Within PET-OMat-S (machine-learned potential), FePb2 in I4/mcm is found to have a GH of 25.95 GPa, an E_Hill of 65.96 GPa, an elastic constant C11 of 89.57 GPa, an elastic constant C12 of 19.50 GPa, an elastic constant C13 of 29.41 GPa and an elastic constant C33 of 98.11 GPa.
Within PET-OMat-S (machine-learned potential), InB3AsPSb2 in P1 is found to have a GH of 57.27 GPa, an E_Hill of 141.6 GPa, a highest phonon frequency at q = 0 for the cell used in the calculation of 632.9 cm^-1, an excess enthalpy over a mechanical mixture of C2 InB3P2Sb2 and C2 InB3As2Sb2 of 1.030 meV/atom, a Poisson's ratio (Voigt–Reuss–Hill average) of 0.236 and a Vickers hardness HV from an empirical formula of 8.649 GPa.
Zr6ScGa2P3 in C2/m was studied in MACE-MPA-0 (machine-learned potential), where its GH equals 45.46 GPa, its E_Hill equals 119.0 GPa, its Poisson's ratio (Voigt–Reuss–Hill average) equals 0.309, its aggregate compressional wave velocity VP equals 5.370 km/s, its polycrystalline shear wave velocity equals 2.822 km/s and its elastic Debye temperature θD equals 346.2 K.
Within Stillinger-Weber (force field), Cd3Hg2S4Te in R3m is found to have a GH of 28.26 GPa, an E_Hill of 73.08 GPa, an elastic constant C11 of 97.67 GPa, an elastic constant C12 of 38.00 GPa, an elastic constant C13 of 38.12 GPa and an elastic constant C33 of 105.8 GPa.
Within PET-OMat-S (machine-learned potential), Pt9Al2Ga in P-3m1 is found to have a GH of 76.66 GPa, an E_Hill of 205.4 GPa, a highest phonon frequency at q = 0 for the cell used in the calculation of 238.1 cm^-1, an excess enthalpy over a mechanical mixture of Pm-3m Pt3Al and Pm-3m Pt3Ga of -0.928 meV/atom, a Poisson's ratio (Voigt–Reuss–Hill average) of 0.340 and an aggregate compressional wave velocity VP of 4.283 km/s.
Within PET-OMat-S (machine-learned potential), NaHTe in P21/m is found to have a GH of 6.62 GPa, an E_Hill of 17.00 GPa, a Poisson's ratio (Voigt–Reuss–Hill average) of 0.283, an aggregate compressional wave velocity VP of 2.533 km/s, a polycrystalline shear wave velocity of 1.393 km/s and an elastic Debye temperature θD of 159.0 K.
PtZnIn2 in P63/mmc was studied in PET-OMAD-S (machine-learned potential) (remark: doubtful: the cell is unstable against strain in DFT), where its GH equals 7.67 GPa, its E_Hill equals 22.45 GPa, its elastic constant C11 equals 126.4 GPa, its elastic constant C12 equals 121.3 GPa, its elastic constant C13 equals 63.13 GPa and its elastic constant C33 equals 149.7 GPa.
Within MACE-MPA-0 (machine-learned potential), MgHgO2 in R-3m is found to have a GH of 29.76 GPa, an E_Hill of 80.18 GPa, an elastic constant C11 of 127.8 GPa, an elastic constant C12 of 39.74 GPa, an elastic constant C13 of 45.19 GPa and an elastic constant C33 of 341.7 GPa.
Within PET-OMAD-S (machine-learned potential), InGa2Al2Sb5 in I-4m2 is found to have a GH of 25.43 GPa, an E_Hill of 64.73 GPa, an elastic constant C11 of 87.09 GPa, an elastic constant C12 of 19.51 GPa, an elastic constant C13 of 35.97 GPa and an elastic constant C33 of 69.96 GPa.
In2BiS in R-3m was studied in PET-OMat-S (machine-learned potential), where its GH equals 8.48 GPa, its E_Hill equals 23.88 GPa, its elastic constant C11 equals 58.29 GPa, its elastic constant C12 equals 42.22 GPa, its elastic constant C13 equals 32.77 GPa and its elastic constant C33 equals 60.14 GPa.
Within PET-OMat-S (machine-learned potential), MgCd4SeTe4 in Imm2 is found to have a GH of 13.40 GPa, an E_Hill of 35.78 GPa, a Poisson's ratio (Voigt–Reuss–Hill average) of 0.335, an aggregate compressional wave velocity VP of 3.257 km/s, a polycrystalline shear wave velocity of 1.621 km/s and an elastic Debye temperature θD of 166.1 K.
Within PET-OMat-S (machine-learned potential), Sn2GeSi7 in Imm2 is found to have a GH of 42.64 GPa, an E_Hill of 106.3 GPa, a Poisson's ratio (Voigt–Reuss–Hill average) of 0.246, a Vickers hardness HV from an empirical formula of 6.439 GPa, an aggregate compressional wave velocity VP of 5.936 km/s and a polycrystalline shear wave velocity of 3.445 km/s.
Within PBEsol, PbSn3Se4 in Cmmm is found to have a GH of 30.64 GPa, an E_Hill of 77.62 GPa, a Poisson's ratio (Voigt–Reuss–Hill average) of 0.267, an aggregate compressional wave velocity VP of 3.761 km/s, a polycrystalline shear wave velocity of 2.121 km/s and an elastic Debye temperature θD of 234.8 K.
Within MACE-MPA-0 (machine-learned potential), KLaTi2O6 in C2/m is found to have a GH of 37.46 GPa, an E_Hill of 98.79 GPa, a Poisson's ratio (Voigt–Reuss–Hill average) of 0.319, an aggregate compressional wave velocity VP of 6.288 km/s, a polycrystalline shear wave velocity of 3.243 km/s and an elastic Debye temperature θD of 418.5 K.
Within PET-MAD-S 1.6+D3(BJ) (machine-learned potential), YSO in Cmce is found to have a GH of 49.54 GPa, an E_Hill of 128.6 GPa, a Poisson's ratio (Voigt–Reuss–Hill average) of 0.298, an aggregate compressional wave velocity VP of 6.092 km/s, a polycrystalline shear wave velocity of 3.267 km/s and an elastic Debye temperature θD of 428.1 K.
Within MACE-MPA-0 (machine-learned potential), ZrTa2Ga4 in I4/mmm is found to have a GH of 66.89 GPa, an E_Hill of 173.6 GPa, an elastic constant C11 of 228.4 GPa, an elastic constant C12 of 120.3 GPa, an elastic constant C13 of 84.59 GPa and an elastic constant C33 of 250.3 GPa.